We ran r2SCAN on r2SCAN+rVV10 geometries on a C atom (in C2H6N; bonded to 3 H and N; one of 2 alike) of the adsorbed product of the step Ta(NMe2)5 → Ta(NMe2)4* + NMe2* on bare, unpassivated (-111) surface of the monoclinic polymorph of HfO2 (coverage 0.76 per nm²) (remark: the product may have lower forms) and found that its Bader atomic charge q(C) in the electronic ground state is 0.43 e, its Bader charge of C with the core hole (hole charge included) is -0.72 e, its Bader electrons gained by the adsorbate upon core-hole creation (overestimates the charge transfer) is 0.20 and its initial-state ΔBE(C 1s) range across like atoms (max − min) is 0.19 eV.